## α-quartz SiO2 in P3221, Al on Si's site next to F on O's site, charge +1, spin 1/2, about C1 symmetry, nucleus: O with 2 Si at 1.60 to 1.63 Å, 2.53 Å from the atom with the most spin
r²SCAN on HSE06 geometries results
remark: HSE06, which gave the structure, may spread the hole too far; in a test radical the isotropic part was over 25% off the all-electron value
Fermi contact hyperfine coupling a_iso of ¹⁷O: -13.1 MHz
¹⁷O axial hyperfine parameter b with A∥ = a + 2b: -15.8 MHz

## Hf0.5Zr0.5O2 in the orthorhombic Pbcn structure, coherent with the (001) plane of the polar phase at -3% biaxial strain, in its own most stable orientation, one SQS supercell (Hf16Zr16O64)
r²SCAN+rVV10 results
remark: not checked against measurements
total energy difference with respect to the Pca2_1 ferroelectric film: 19.2 meV per formula unit